Computed values

Q: What does HSE06-D3(BJ)//r²SCAN+rVV10 give for the reaction O-H* + Ru(EtCp)2 → O-Ru(EtCp)* + EtCpH (Ru(EtCp)2 = bis(ethylcyclopentadienyl)ruthenium) at a full inhibitor layer of acetylacetone (enol) (bound by Hacac + OH* → C5H7O2* + H2O; 3.3 per nm²), less one molecule per cell, on amorphous HfO2 with 6.7 OH per nm² (1.19 nm² cell) (remark: not checked against measurements; a higher saddle may lie on the way; crowded by its periodic images; from a constrained structure, not a true saddle; one patch of a glass that a learned potential made)?
A: The reaction barrier from the adsorbed state is 3.38 eV.

Q: What does rev-vdW-DF2//r²SCAN+rVV10 give for the reaction SiHCl(g) → SiHCl* (addition to dangling bonds; the Si atom bridges the two sites) at two neighbouring atoms of a step's edge (bare C and bare C) on H-covered 4H-SiC(0001) with bilayer steps, apart from the reacting sites (2.62 nm² cell) (remark: r2SCAN+rVV10 missed its lab check on barriers; a spin crossing wasn't calculated)?
A: The energy barrier measured from the adsorbed state is 0.04 eV, the saddle-point energy relative to the separated reactants is -3.22 eV and the backward reaction barrier is 0.28 eV.

Task: estimate the rev-vdW-DF2//r²SCAN+rVV10 result for the ligand transfer F* + SiCl2(CH3)2 → Cl* + SiFCl(CH3)2, which hands Cl to a top Sc atom (originally bonded to 5 F) on fivefold site on the (100) surface of ScF3 (1.62 nm² cell) (remark: r2SCAN+rVV10 missed its lab check on barriers).
Answer: energy barrier from the adsorbed state 0.69 eV, transition-state energy vs. reactants at infinite separation -0.10 eV, backward barrier from the adsorbed product state 0.76 eV and overall barrier including desorption (largest rise from any state to a later one) 0.69 eV

Q: What does HSE06-D3(BJ)//r²SCAN+rVV10 give for the reaction Cl* + H* → HCl(g) (recombinative desorption) at neighbouring atoms of two dimers in one row (Ge-Cl and Ge-H) on otherwise H-terminated Ge(001)-2×1 with +1.5% in-plane strain (2.64 nm² cell) (remark: r2SCAN+rVV10 missed its lab check on barriers; no saddle was found)?
A: The activation energy E_a is 2.35 eV.

Task: estimate the HSE06-D3(BJ)//r²SCAN+rVV10 result for the reaction NH3(g) → NH2* + H* (dissociative adsorption; NH2 goes to the Si atom and H to the Ge atom) at neighbouring atoms of two dimers in one row (bare Si and bare Ge) on clean Si(001)-(2×1) surface (2.36 nm² cell) (remark: r2SCAN+rVV10 missed its lab check on barriers; a state with two lone dangling bonds may have a lower, spin-polarized form; the adsorbed state is at another site).
Answer: energy barrier measured from the adsorbed state 1.28 eV

Task: estimate the r²SCAN+rVV10 result for the reaction Mo(cht)(CO)3 → C10H7MoO3* + H* (by C-H scission; Mo(cht)(CO)3 = tricarbonyl(cycloheptatriene)molybdenum) on Cu2O(100) with 5.6 bridging OH per nm² (a model of copper's native oxide) (1.43 nm² cell) (remark: this method missed its lab check on barriers).
Answer: reaction barrier from the adsorbed state 1.58 eV and E_TS − E(separated reactants) 0.61 eV

Q: What does r²SCAN+rVV10 give for the reaction CH3(g) + H* → CH4(g) (abstraction by a radical) at a surface N adatom on H-covered GaN(0001)-(2×2) surface with N adatoms (1.05 nm² cell) (remark: this method missed its lab check on barriers; a higher saddle may lie on the way; an electron probably moves on adsorption; the barrier may be largely the molecule's release from another site; the surface has already gained unpaired spins)?
A: The energy barrier measured from the adsorbed state is 1.35 eV.

Q: What does ωB97M-V//r²SCAN+rVV10 with a CCSD(T) cluster correction give for the etch step (*CH2)(*O)2SiF + HF(g) → (*O)2SiF2 + *CH3 (HF breaking the Si-C back bond; CH2 in place of one of the site's O neighbours) on α-cristobalite SiO2(101) with 4.9 single silanols per nm² (1.63 nm² cell) (remark: r2SCAN+rVV10 missed its lab check on barriers)?
A: The energy barrier from the adsorbed state is 2.57 eV, the transition-state energy vs. reactants at infinite separation is 1.95 eV and the backward reaction barrier is 2.53 eV.

Q: What does rev-vdW-DF2//r²SCAN+rVV10 give for the etch step *In + *OH + HBr(g) → *In-Br + H2O(g) (HBr turning OH into H2O, with its Br going to In; once the site has reacted with 1 HBr) on uncovered amorphous InGaZnO4 surface (1.16 nm² cell) (remark: not checked against measurements; one patch of a glass that a learned potential made; the reference surface relaxed to a lower form)?
A: The energy barrier from the adsorbed state is 0.36 eV and the transition-state energy vs. reactants at infinite separation is -0.26 eV.

Q: What does ωB97M-V//r²SCAN+rVV10 give for the reaction Si-H* + HfCp2Cl2 → Si-Cl* + HfH(C5H5)2Cl (HfCp2Cl2 = dichlorobis(cyclopentadienyl)hafnium) on Si(100)-(2×1) with H-Si-Si-H surface dimers (one H per dimer atom) (1.18 nm² cell) (remark: r2SCAN+rVV10 missed its lab check on barriers)?
A: The reaction barrier from the adsorbed state is 1.43 eV and the E_TS − E(separated reactants) is 0.69 eV.

Task: estimate the optB88-vdW//r²SCAN+rVV10 result for the reaction MoCl5 → MoCl4* + Cl* at a full inhibitor layer of pivalic acid (bound by tBuCOOH → C5H9O2* + ½ H2; 3.9 per nm²) on pristine TiN(100) (1.78 nm² cell) (remark: not checked against measurements; an unconfirmed saddle; the adsorbed precursor is ionized, so this holds only at about one per cell; the reference layer relaxed to a lower form).
Answer: reaction barrier from the adsorbed state 1.72 eV

Q: What does RPBE//r²SCAN+rVV10 give for the reaction GaH(g) + H* → GaH2* (insertion in a surface bond) at a surface In atom on InN(0001) surface with hydrogen adatoms (H on three top atoms in four, 1.30 nm² cell) (remark: not checked against measurements)?
A: The energy barrier measured from the adsorbed state is 1.04 eV, the saddle-point energy relative to the separated reactants is -0.70 eV, the backward reaction barrier is -0.06 eV and the ΔE‡_overall, largest rise from any state to a subsequent one is 1.10 eV.

Task: estimate the HSE06-D3(BJ)//r²SCAN+rVV10 result for the reaction C4H9S* + H2O → BuSH + OH* at a full inhibitor layer of butanethiol (bound by BuSH + OH* → C4H9S* + H2O; 4.1 per nm²) on model native oxide of W: a-WO3, 4.1 OH nm⁻² (1.46 nm² cell) (remark: r2SCAN+rVV10 missed its lab check on layers' densities and losses; an approximate top, which may be no true saddle; one patch of a glass that a learned potential made).
Answer: reaction barrier from the adsorbed state 1.38 eV and E_TS − E(separated reactants) 0.98 eV

Task: estimate the HSE06-D3(BJ)//r²SCAN+rVV10 result for the reaction Si(nPr)Cl3 → Si(nPr)Cl2* + Cl* (Si(nPr)Cl3 = trichloro(propyl)silane) on amorphous Al2O3 film surface with an areal OH density of 7.2/nm² (1.11 nm² cell) (remark: r2SCAN+rVV10 missed its lab check on barriers; includes a surface proton's move; one patch of a glass that a learned potential made; the slab has a lower form).
Answer: reaction barrier from the adsorbed state 0.94 eV

Task: estimate the rev-vdW-DF2//r²SCAN+rVV10 result for the reaction Ta(NMe2)5 → Ta(NMe2)4* + NMe2* (Ta(NMe2)5 = pentakis(dimethylamido)tantalum) on clean W(110) surface (1.13 nm² cell) (remark: r2SCAN+rVV10 missed its lab check on barriers; the adsorbed molecule has a nearly broken bond).
Answer: reaction barrier from the adsorbed state 0.02 eV

Q: What does r²SCAN+rVV10 give for the reaction aniline → C6H6N* + H* (by C-H scission) on clean Ta(110) surface (1.23 nm² cell) (remark: this method missed its lab check on barriers)?
A: The reaction barrier from the adsorbed state is 0.54 eV and the E_TS − E(separated reactants) is -3.37 eV.

Task: estimate the HSE06-D3(BJ)//r²SCAN+rVV10 result for the reaction Sn (second layer) + Si (top layer) → Sn (top layer) + Si (second layer) (direct exchange between the top two layers; the two bonded atoms swap places directly, with no adatom or vacancy to help) on chlorine-passivated silicon (001) surface with 2×1 periodicity (2.36 nm² cell) (remark: not checked against measurements).
Answer: activation energy E_a 3.03 eV and backward reaction barrier 3.00 eV

Task: estimate the HSE06-D3(BJ)//r²SCAN+rVV10 result for the reaction O-H* + Ru(EtCp)2 → O-Ru(EtCp)* + EtCpH (Ru(EtCp)2 = bis(ethylcyclopentadienyl)ruthenium) on wurtzite CoO(0001) with 5.7 bridging OH per nm² (a model of native cobalt oxide) (1.40 nm² cell) (remark: r2SCAN+rVV10 missed its lab check on barriers).
Answer: reaction barrier from the adsorbed state 2.17 eV and E_TS − E(separated reactants) 1.17 eV

Task: estimate the HSE06-D3(BJ)//r²SCAN+rVV10 result for the reaction O-H* + SnMe(NMe2)3 → O-SnMe(NMe2)2* + HNMe2 (first ligand exchange) on hydroxylated β-Ga2O3(010), with 5.8 terminal OH and 5.8 bridging OH per nm² (1.37 nm² cell) (remark: r2SCAN+rVV10 missed its lab check on barriers; a barrierless path may exist).
Answer: energy barrier measured from the adsorbed state 0.40 eV, saddle-point energy relative to the separated reactants -0.85 eV, backward barrier from the adsorbed products 0.88 eV and overall energy barrier including desorption (largest rise from any state to a later one) 0.97 eV

Task: estimate the optB88-vdW//r²SCAN+rVV10 result for the reaction Si2Cl6 → Si2Cl5* + Cl* on clean Cu(111) surface (0.88 nm² cell) (remark: r2SCAN+rVV10 missed its lab check on barriers; a lower, reacted state exists).
Answer: reaction barrier from the adsorbed state 0.81 eV

Task: estimate the rev-vdW-DF2//r²SCAN+rVV10 result for the reaction Mo(CO)5* + H2 → Mo(CO)4(H2)* + CO on amorphous Si3N4 with 4.3 NH2 and 4.3 NH per nm², carrying the product of Mo(CO)6 → Mo(CO)5* + CO (1.16 nm² cell) (remark: not checked against measurements; its edge-sharing tetrahedra may be unusually reactive; one patch of a glass that a learned potential made; the ligand could probably leave far faster unaided; the slab has a lower form).
Answer: reaction barrier from the adsorbed state 1.47 eV and E_TS − E(separated reactants) 1.37 eV

Task: estimate the r²SCAN+rVV10 result for the reaction OH* → O* + H* (ligand's decomposition on a metal; following H2O → OH* + H) on Mo(110) clean surface (1.12 nm² cell).
Answer: activation energy E_a 0.70 eV and backward reaction barrier 1.81 eV

Q: What does rev-vdW-DF2//r²SCAN+rVV10 give for the reaction triazole → C2H2N3* + H* (by C-H scission; triazole = 1,2,4-triazole) on bare Ru(0001) (1.01 nm² cell) (remark: r2SCAN+rVV10 missed its lab check on barriers)?
A: The reaction barrier from the adsorbed state is 0.25 eV and the E_TS − E(separated reactants) is -1.04 eV.

Q: What does RPBE//r²SCAN+rVV10 give for the reaction SiH3CH3(g) → SiH2CH3* + H* (dissociative adsorption; SiH2CH3 goes to the Ge atom and H to the Si atom) at the two atoms of one dimer (bare Si and bare Ge) on clean (2×1)-reconstructed Si0.75Ge0.25(001) under −1.0% epitaxial strain, matched to Si (2.36 nm² cell) (remark: r2SCAN+rVV10 missed its lab check on barriers; one random arrangement of the alloy)?
A: The energy barrier measured from the adsorbed state is 0.40 eV, the saddle-point energy relative to the separated reactants is 0.47 eV, the backward reaction barrier is 1.68 eV and the ΔE‡_overall, largest rise from any state to a subsequent one is 0.47 eV.